Q: What does PBEsol give for Ba2Pt3 in R-3m?
A: The calculated bandgap energy is 0.0 eV.

Q: What does HISS give for NaYIn2Br6 in R3 (applied [0001]–[11-20] shear of +1.8%)?
A: The calculated bandgap energy is 4.6 eV.

Q: What does HSE06 give for RuMo2Al in Ama2?
A: The calculated bandgap energy is 0.0 eV.

Task: estimate the rev-vdW-DF2 result for PtTeF2 in P21/m.
Answer: calculated bandgap energy 0.7 eV

Task: estimate the GFN1-xTB (tight binding) result for NbWSSe3 in P3m1 (+1.6% (0001) biaxial strain, out-of-plane dimension fixed) (remark: doubtful: it relaxed to a cell whose proportions differ from the given one's by over 8%).
Answer: calculated bandgap energy 0.0 eV

Q: What does HSE06 give for Nb3W5 in Cmmm?
A: The calculated bandgap energy is 0.0 eV.

Task: estimate the r2SCAN result for YLuInF7 in Amm2.
Answer: calculated bandgap energy 4.4 eV

Task: estimate the evGW@r2SCAN result for KTaF6 in R-3m (fixed TlTaF6 cell).
Answer: calculated bandgap energy 12.6 eV

Task: estimate the HSE06 result for ordered Mg0.6Zn0.4O in R-3m.
Answer: calculated bandgap energy 4.7 eV

Q: What does HSE06 give for SrLiO2 in P4/mmm?
A: The calculated bandgap energy is 0.0 eV.

Task: estimate the HSE06 result for ordered Sn0.125Ge0.25Si0.625 in R3m.
Answer: calculated bandgap energy 0.6 eV

Task: estimate the HSE06 result for WTe2O8 in P-3m1.
Answer: calculated bandgap energy 0.0 eV

Q: What does HISS+SOC give for Na3Li3TePo2 in Imm2?
A: The calculated bandgap energy is 2.1 eV.

Q: What does HSE06 give for CaFeCoP2 in I-4m2?
A: The calculated bandgap energy is 0.0 eV.

Task: estimate the r2SCAN-L result for NiIn2 in Fm-3m (fixed AuIn2 cell).
Answer: calculated bandgap energy 0.0 eV

Q: What does HISS+SOC give for Mo4SiC2P in P-6m2?
A: The calculated bandgap energy is 0.0 eV.